First-principles data

A Zn atom (neighbours O at 1.93, 2.03 and 2.06 Å; H at 1.72 Å; nearest metal Ga at 2.78 Å; 1.72 Å from the defect) at an O vacancy holding one H (charge -1; as H on metal; the missing O was bonded to 2 In and 2 Zn; nearest metals Zn at 1.9 Å, In at 2.0 Å, In at 2.5 Å, Zn at 2.8 Å and In at 3.5 Å) in non-crystalline InGaZnO4 formed by cooling at 270 kelvin per picosecond was studied in r²SCAN (remark: not checked against measurements; a learned potential made the glass; metals trap two of the electrons, and in HSE06 such forms are almost never as stable as charge +1; includes a lasting rearrangement of the glass; without the cell's charged background, about 0.2 eV higher per unit of positive charge; with the core hole its sign may differ), where its initial-state Zn 1s core-level binding energy shift relative to the Zn average in the defect-free film equals 0.96 eV and its defect-induced initial-state shift in the Zn 1s binding energy of the same atom equals 0.61 eV.